With HSE06 + SOC, we obtain for conduction-band electrons in WO<sub>3</sub> (#57) a thermopower at 600 K for a doping level of 1e+18 cm⁻³ of -596 μV/K, a thermopower at 600 K for a doping level of 1e+19 cm⁻³ of -398 μV/K, a thermopower at 600 K for a doping level of 1e+20 cm⁻³ of -205 μV/K and a thermopower at 600 K for a doping level of 1e+21 cm⁻³ of -45 μV/K.